Simulation summary

AlCo2 [Fd-3m, No. 227] was studied in r²SCAN, where its net magnetic moment μ equals 1.11 Bohr magnetons per atom.